HSE06 predicts that GeTcO4 (#12) has a calculated bandgap energy of 2.57 eV.
r2SCAN gives Ta24Os5Au3 (112) (#21) a specific surface energy of 3.03 J/m².
r²SCAN+D4 gives Bi2ZnTiO6 (#1) a V/N of 14.9 Å³ per atom.
r²SCAN+rVV10 predicts that LaYHfSe5 (#14) has a total magnetic moment per atom of 0.00 μB per atom.
r2SCAN gives ZnZrO3 (#161) a ΔHf of -2.81 eV/atom.
r²SCAN+rVV10 gives BaSn2As2 (100) (#105) a specific surface energy of 0.61 J/m².
HSE06 gives orthorhombic BeSiN2 a total magnetic moment per atom of 0.00 μB per atom.
In experiments on GaAs (F-43m), the shear modulus is 46.6 GPa and the Young's modulus is 117 GPa. r2SCAN predicts that zinc-blende GaAs (F-43m) has a shear modulus μ of 48 GPa and a Young's modulus of elasticity of 117 GPa.
r²SCAN+DMFT at 600 K with a fixed double counting predicts that Mn2HgCd (#225) (double counting: fixed, bands: r2scan, kelvin: 600) has a magnetic-ion contribution to the states at the poorer edge of the DMFT gap (0 if there is no gap or a wide band sets it) of 0.00 % and a mean persistent Mn moment (DMFT) of 3.55 Bohr magnetons.
r²SCAN+rVV10 predicts that GaSn3As5 (P-4) has a calculated bandgap energy of 0.32 eV.
r²SCANh gives Mg2TaN3 (#70) a V/N of 10.3 Å³ per atom.
r²SCAN+U gives Ni3Mn9O16 (#1) a maximum local moment m_max of 3.97 Bohr magnetons, a saturation magnetization of 1.20 T and an energy advantage of parallel spin alignment over the best alternative arrangement of -29 meV per magnetic atom.
r²SCAN+U gives Cu3PdO4 (Pmmm) a V/N of 11.3 Å³ per atom.
r2SCAN gives Co3Si (Cmcm) a V/N of 10.5 Å³ per atom.
r²SCAN+rVV10 gives T2-MgAl2C2 a shear modulus μ of 103 GPa and a Young's modulus of elasticity of 249 GPa.
r²SCAN+rVV10 predicts that IrSb2O5 (#7) has a V/N of 12.3 Å³ per atom.